Simulation summary

Rb2Co2NiS4 in Fmmm, neutral Ni vacancy, 36-atom cell by PBEsol => computed HOMO-LUMO gap 0.000 eV